{"compound": "Ti4TaMo3Al2", "space_group": "P4mm", "method": "HSE06", "average DOS within approximately ±0.2 eV of the Fermi level [states/eV per atom]": 0.566}
{"compound": "Al3NAs2", "space_group": "I-4m2", "system": "+4.5% biaxial strain in the (001) plane, other dimensions held", "method": "GLLB-SC", "computed E_g (direct) [eV]": 1.404}
{"compound": "Zr2CoSi2", "space_group": "C2/m", "system": "uniaxial strain ∥ [010]: +1.6%", "method": "r2SCAN+rVV10", "average DOS within approximately ±0.2 eV of the Fermi level [states/eV per atom]": 0.661, "strain energy per atom [meV/atom]": 2.365, "uniaxial stress (tension positive) [GPa]": 3.099}
{"compound": "ErAuCu4", "space_group": "F-43m", "system": "+2.4% biaxial strain in (001), no Poisson relaxation", "method": "HSE06", "computed E_gap [eV]": 0.00}
{"compound": "Pb2InTaO6", "space_group": "P4/mmm", "method": "GGA-PBEsol", "wavenumber of the lowest-lying optical phonon at the Brillouin zone centre (negative if imaginary) [cm-1]": -160.6, "ε_∞ (isotropic average)": 6.854, "directionally averaged long-wavelength refractive index": 2.618, "birefringence (n_e − n_o)": -0.019}
{"compound": "Al3BAs3Sb", "space_group": "P3m1", "method": "r²SCAN", "cell volume per atom [Å3/atom]": 22.2}
{"compound": "Al2Te5", "space_group": "Cmc21", "method": "HSE06+D3", "wavenumber of the lowest-lying optical phonon at the Brillouin zone centre (negative if imaginary) [cm-1]": 11.60}
{"compound": "Ca4N2HI", "space_group": "R-3m", "method": "HSE12", "computed E_g (direct) [eV]": 3.588}
{"compound": "Na3HF2", "space_group": "Immm", "system": "uniaxial strain ∥ [001]: -0.8%", "method": "r²SCAN", "remark": "without LO-TO splitting", "highest Γ-point phonon frequency [cm-1]": 836}
{"compound": "LaAl2In3Te6", "space_group": "Cm", "method": "GGA-PBEsol", "avg. distance from La to its 6 NNs [Å]": 3.215, "avg. distance from Al to its 6 NNs [Å]": 2.847}
{"compound": "Ta4Mo3", "space_group": "I4/mmm", "method": "MS-PBEl", "cell volume per atom [Å3/atom]": 16.6}
{"compound": "CuZnInSe3", "space_group": "Cm", "method": "MS2", "remark": "doubtful: the gap is so narrow that the bands may be crossed or inverted", "computed E_g (direct) [eV]": 0.058}